Crystal & Symmetry & System & Functional & Remark & Result \\
\hline
orthorhombic ordered ZrIn₀.₅Al₀.₂₅Ga₀.₂₅ & Cmmm, no. 65 & +2% biaxial strain in the (001) plane, other dimensions held & r²SCAN & - & mean NN distance 3.080 Å; smallest first-neighbour distance of zirconium 3.077 Å; maximum first-shell bond length around zirconium 3.147 Å \\
monoclinic AlGaBP₃ & Cm, no. 8 & on the lattice of GaAlBAs3 & HSE & - & mean NN distance 2.197 Å; P-site bond distance averaged over the first neighbor shell 2.243 Å \\
monoclinic Nb₂PdS₆ & C2/m, no. 12 & +2.4% biaxial strain in the (010) plane, other dimensions held & r2SCAN+D3(BJ) & - & mean NN distance 2.413 Å; smallest first-neighbour distance of palladium 2.343 Å; maximum first-shell bond length around palladium 2.360 Å \\
monoclinic IrMnO₄ & P2/m, no. 10 & +2% biaxial strain in the (100) plane, other dimensions held & r2SCAN+rVV10 & doubtful & mean NN distance 1.951 Å; smallest first-neighbour distance of manganese 1.927 Å; maximum first-shell bond length around manganese 1.961 Å \\
cubic Li₇Rh & Fm3̄m, no. 225 & +1.12% shear strain between [001] and [110] & r²SCAN & - & mean NN distance 2.791 Å; smallest first-neighbour distance of lithium 2.791 Å; maximum first-shell bond length around lithium 2.813 Å \\
tetragonal Sn₂Au₂Sr & P4/nmm, no. 129 & on the lattice of SrAu2Zn2 & r²SCAN & - & mean NN distance 2.731 Å; Sn-site bond distance averaged over the first neighbor shell 2.617 Å \\
Mg6Co4ZnCdSi4 & Cm & on the lattice of Mg6Ir4ZnCdSi4 & r²SCAN & - & mean NN distance 2.563 Å; average distance from the Co site to its 3 nearest neighbors 2.400 Å \\
FeS2 & Pnnm & on the lattice of FeSe2 & r²SCAN & - & mean NN distance 2.350 Å; average distance from the S site to its 4 nearest neighbors 2.380 Å \\
cubic GaHf₄Se₈ & F4̄3m, no. 216 & on the lattice of Hf4GaS8 & r²SCAN & - & mean NN distance 2.505 Å; Se-site bond distance averaged over the first neighbor shell 2.610 Å \\
monoclinic C₁₈H₈N₄Te₂ & C2/m, no. 12 & +2% biaxial strain in the (001) plane, other dimensions held & r2SCAN+D3(BJ) & - & mean NN distance 1.273 Å; smallest first-neighbour distance of nitrogen 1.303 Å; maximum first-shell bond length around nitrogen 1.364 Å \\
monoclinic Zn₂Mg₂PbSeTe₄ & Cm, no. 8 & on the lattice of HgMg2Zn2SeTe4 & r²SCAN & - & mean NN distance 2.675 Å; average distance from the Pb site to its 4 nearest neighbors 3.120 Å \\
CoNiAl3 & Imm2 & +1% biaxial strain in the (100) plane, other dimensions held & r²SCAN & - & mean NN distance 2.414 Å; smallest first-neighbour distance of cobalt 2.408 Å; maximum first-shell bond length around cobalt 2.449 Å \\
monoclinic Sn₂Eu₃Se₂Te₃ & C2/m, no. 12 & on the lattice of Cd3Sn2Se2Te3 & GGA-PBEsol & - & mean NN distance 2.916 Å; average distance from the Eu site to its 6 nearest neighbors 2.980 Å \\
monoclinic NbAlLu₂O₇ & Cm, no. 8 & +1.6% biaxial strain in the (001) plane, other dimensions held & r²SCAN & - & mean NN distance 1.892 Å; smallest first-neighbour distance of aluminum 1.790 Å; maximum first-shell bond length around aluminum 1.823 Å \\
tetragonal Zn₈Pt & I4/mmm, no. 139 & on the lattice of PtAu8 & r²SCAN & - & mean NN distance 2.798 Å; average distance from the Zn site to its 12 nearest neighbors 2.910 Å \\
orthorhombic Co₂Ni₂Mo₃Ta & Fmm2, no. 42 & on the lattice of TaMo3Rh2Co2 & r²SCAN & - & mean NN distance 2.643 Å; average distance from the Ni site to its 12 nearest neighbors 2.708 Å \\
BaLaTi2N5 & P4/mmm & +1.5% uniaxial strain along [001], other dimensions held & r²SCAN & - & mean NN distance 2.155 Å; smallest first-neighbour distance of nitrogen 1.919 Å; maximum first-shell bond length around nitrogen 2.052 Å \\
tetragonal InRh₂Pu₂ & P4/mbm, no. 127 & +2.4% uniaxial strain along [100], other dimensions held & GGA-PBEsol & - & mean NN distance 2.800 Å; smallest first-neighbour distance of plutonium 2.777 Å; maximum first-shell bond length around plutonium 2.966 Å \\
HfTi3Ge4 & Pmmm & +1.12% shear strain between [100] and [010] & r²SCAN & - & mean NN distance 2.632 Å; smallest first-neighbour distance of titanium 2.598 Å; maximum first-shell bond length around titanium 3.072 Å \\
orthorhombic SnAlLaCa & Amm2, no. 38 & on the lattice of CaLaGaSn & r²SCAN & - & mean NN distance 3.022 Å; average distance from the Al site to its 2 nearest neighbors 2.777 Å \\
monoclinic C₂H₃CuClN & P2₁/m, no. 11 & on the lattice of C2H3AuClN & r2SCAN+D3(BJ) & - & mean NN distance 1.326 Å; Cu-site bond distance averaged over the first neighbor shell 1.802 Å \\
tetragonal Ni₃P & - & +2.4% uniaxial strain along [001], other dimensions held & r²SCAN & - & mean NN distance 2.225 Å; smallest first-neighbour distance of nickel 2.199 Å; maximum first-shell bond length around nickel 3.009 Å \\
monoclinic Mg₂PbSeTe₂ & Cm, no. 8 & on the lattice of PbCd2SeTe2 & r²SCAN & - & mean NN distance 2.757 Å; average distance from the Mg site to its 4 nearest neighbors 2.760 Å \\
monoclinic Pt₈Co₃ & C2/m, no. 12 & on the lattice of Co3Ni8 & GGA-PBEsol & - & mean NN distance 2.366 Å; average distance from the Pt site to its 12 nearest neighbors 2.462 Å \\
WTaS₂Se₂ & - & sheet & GGA-PBEsol & - & mean NN distance 2.457 Å; thickness between the outermost atoms 3.239 Å; unit-cell parameter a 3.294 Å; unit-cell edge length b 5.719 Å; average distance from the W site to its 6 nearest neighbors 2.476 Å \\
gahnite (Al₂ZnO₄) & - & +1.5% shear strain between [001] and [110] & HSE & - & mean NN distance 1.916 Å; smallest first-neighbour distance of zinc 1.948 Å; maximum first-shell bond length around zinc 1.959 Å \\
orthorhombic Sb₅B₂P₅As₂ & Imm2, no. 44 & on the lattice of In5B2P5As2 & r²SCAN & - & mean NN distance 2.370 Å; average distance from the Sb site to its 4 nearest neighbors 2.615 Å \\
cubic Fr₂TeCl₆ & Fm3̄m, no. 225 & +2.4% biaxial strain in the (110) plane, other dimensions held & HSE & - & mean NN distance 2.834 Å; smallest first-neighbour distance of tellurium 2.542 Å; maximum first-shell bond length around tellurium 2.545 Å \\
hexagonal PtLa₂As₂ & P6₃/mmc, no. 194 & +3% biaxial strain in the (0001) plane, other dimensions held & r²SCAN & - & mean NN distance 2.945 Å; smallest first-neighbour distance of lanthanum 3.174 Å; maximum first-shell bond length around lanthanum 3.291 Å \\
orthorhombic ordered Mg₀.₅Cd₀.₅Se & Amm2, no. 38 & on the lattice of MgCdTe2 & HSE & - & mean NN distance 2.684 Å; average distance from the Se site to its 4 nearest neighbors 2.736 Å \\
rhombohedral TaCu₃S₃Te & R3m, no. 160 & +2% uniaxial strain along [1-100], other dimensions held & HSE & - & mean NN distance 2.357 Å; smallest first-neighbour distance of tellurium 2.632 Å \\
orthorhombic In₃Ti₂Hf₃ & Immm, no. 71 & +1.2% shear strain between [001] and [100] & r²SCAN & - & mean NN distance 2.965 Å; smallest first-neighbour distance of hafnium 2.996 Å; maximum first-shell bond length around hafnium 3.222 Å \\